DFT results

According to PET-OMat-S (machine-learned potential), Ni3GeSi2 in Pmm2 (+6.75% shear strain between [001] and [100]) (remark: doubtful) has an energy relative to the unstrained cell of 16.59 meV/atom and a shear stress of 6.580 GPa.
According to G0W0+BSE, SnGeO4 in I-4 has a binding energy of the lowest direct exciton of 1.219 eV, an energy of the lowest bright exciton of 5.217 eV, an onset of strong absorption (10 per μm) of 5.163 eV, a reflectance at 589 nm of 6.332 % and a refractive index at 589 nm of 1.673.